formula & symmetry & case & theory & remark & result \\
\hline
Ti2CuGe & P4/mmm & - & RPA@r2SCAN & - & E_f -0.4 eV per atom \\
Y2B2O4SeS & Cm & - & r2SCAN+D3(BJ) & - & static relative permittivity 9 \\
ScTi5 & P-62m & - & GGA-PBEsol & - & basal-plane ρλ 15.99 10⁻¹⁶ Ω m²; c-axis resistivity–mean free path product 20.57 10⁻¹⁶ Ω m²; VRH Poisson's ratio 0.298; polycrystalline longitudinal sound velocity 6.154 km s⁻¹; transverse acoustic velocity v_T in polycrystalline form 3.302 km s⁻¹; Debye temperature Θ_D from the average sound velocity 421.8 K \\
MgNiO2 & Pmmm & -4.5% uniaxial strain along [001], other dimensions held & HSE06 hybrid DFT & - & net spin moment 0.0 μB per atom \\
beta-TaNO & - & +2% biaxial strain in the (001) plane & r2SCAN meta-GGA & - & ΔE vs. the undeformed cell 14.51 meV atom⁻¹; mean in-plane stress σ_∥ (positive = tensile) 10.55 GPa \\
Li4AgI5 & R3m & - & r2SCAN meta-GGA & - & calculated lowest direct bandgap 3.065 eV \\
NaH2N & Pmmn & - & HSE06 hybrid DFT & - & calculated VBM–CBM gap 3.5 eV \\
PdCuMg2 & P4/mmm & - & PET-OMAD-S (machine-learned potential) & without LO-TO splitting & top zone-centre optical mode 292 cm-1 \\